First-principles data

RPBE ΔSCF on r2SCAN+rVV10 geometries gives a surface Ta atom (bonded to 3 N, and to 2 O of the adsorbate; 0.2 Å above the adsorbate-free surface's top heavy atom) beside reacted O3 (split into 3 × O (on Ta)) on distorted cubic TaN(100) without adsorbates (surface concentration Γ = 0.65 nm⁻²) (remark: its lab check passed, but had no case like this; the thin slab distorts; the surface is metastable, as it has a lower form; the slab is probably too thin, so it may be 0.4 eV off; its calibration, in a metal, may not carry over; other products may be lower) a Ta 4f7/2 core-level binding energy relative to EF (calibrated against one experimental peak) of 24.36 eV. r2SCAN+rVV10 gives initially clean Ge(100)-p(2×2) with buckled dimers after adsorption of 0.8 HF molecules per nm² (simulation cell with a 1.28 nm² cross-section parallel to the surface) (remark: from a provisional projection) a mean ICOHP per F–Ge bond, added F with 1 Ge neighbours of -6.67 eV and a mean ICOBI per F–Ge bond, added F with 1 Ge neighbours of 0.66. PW6B95-D3(BJ)//ωB97X-D3(BJ) predicts that the gas-phase proton-transfer reaction SiCl4 + (CH3)3CNH2 → SiCl3NHC(CH3)3 + HCl has a 298 K reaction enthalpy of 8.6 kJ/mol. HSE06 on r2SCAN geometries gives an O atom (bonded to 3 In at 2.05 to 2.21 Å) in amorphous indium gallium zinc oxide with an atomic ratio of In:Ga:Zn = 3:1:1 (defect-free, melt-quenched sample 1) (remark: such values missed their lab check; a learned potential made the glass) a ¹⁷O NMR quadrupolar coupling parameter C_Q of 4.10 MHz. RPBE//rev-vdW-DF2 predicts that the reaction B2* → 2 B* on Ir(111) (remark: not checked against measurements) has a reaction energy at infinite separation of the adsorbed species of -0.06 eV. r2SCAN+rVV10 predicts that a C atom (bonded to 3 H and C) of gaseous butylamine (BuNH2) (free gas-phase molecule) has a bond distance R(C–H) of 1.09 Å and a r(C-C) of 1.52 Å. optB88-vdW//rev-vdW-DF2 gives the reaction Ru(cymene)(tmm)(g) + 14 HCOOH(g) → Ru(s) + 28 CO(g) + 24 H2(g) (cymene: p-cymene, tmm: trimethylenemethane) (remark: this method missed its lab check, putting depositions too far uphill) an electronic contribution to the reaction energy of 32.69 eV, a reaction free energy at 200 °C with each gas at 1 bar of 2.02 eV, a reaction free energy at 300 °C with each gas at 1 bar of -3.08 eV and a reaction free energy at 400 °C with each gas at 1 bar of -8.22 eV. r2SCAN+rVV10 predicts that tricarbonyl(cycloheptatriene)molybdenum adsorbed on a full inhibitor layer of acetylacetone (enol) (bound by Hacac + OH* → C5H7O2* + H2O; 3.6 per nm²) on amorphous Al2O3 with 7.2 OH per nm² (1.11 nm² cell) (remark: not checked against measurements; one patch of a glass that a learned potential made; the slab has a lower form) has an energy of molecular adsorption, with negative values meaning bound of -0.69 eV. r2SCAN+rVV10 gives octafluorocyclobutane adsorbed on a free sheet of graphene (non-dissociative adsorption, θ = 0.77 nm⁻²) a deformation energy of the surface of 0.00 eV, an adsorbate preparation energy of 0.01 eV, an interaction energy of the deformed adsorbate and surface of -0.36 eV and a nonlocal correlation contribution to the adsorption energy (dispersion) of -0.26 eV. r2SCAN+rVV10 predicts that TiO2 in the rutile structure ((110) film at -3% biaxial strain, space group Imma, the ideal rutile cell's axes a ≤ b) (remark: not checked against measurements; functionals give different space groups) has a unit-cell dimension a of 4.567 Å, a b of 4.567 Å, a unit-cell dimension c of 2.862 Å, a volume per formula unit of 29.80 Å3 and a maximum lattice angle deviation from 90° of 3.0 deg. r2SCAN-D4//ωB97X-D3(BJ) gives the gas-phase ligand exchange Cu(Me-amd) + SiH3N(CH3)2 → Cu(N(CH3)2) + SiH3N(C(CH3)(NCH3))(CH3) (Me-amd: N,N'-dimethylacetamidinate) (remark: not checked against measurements) a 298 K reaction enthalpy of 60.3 kJ/mol. rev-vdW-DF2 predicts that adsorbed H2O on bare Pd(111) (non-dissociative adsorption, θ = 0.95 nm⁻²) has a minimum O-Pd distance between adsorbate O and surface Pd of 2.36 Å.